With DFT-r2SCAN, we obtain for Al at the Σ5 (210)[001] symmetric tilt grain boundary in bcc Mo (one solute atom per 0.89 nm²) (remark: this method missed its lab check) an energy change on moving the solute from a substitutional site in bulk Mo to the most stable segregation site of -0.27 eV.